Simulation summary

| Compound | Symmetry | Functional | Formation energy [eV atom⁻¹] |
|---|---|---|---|
| MnFeCo4Pd2Ni8 | Fmmm | DFT (PBEsol) | 0.0 |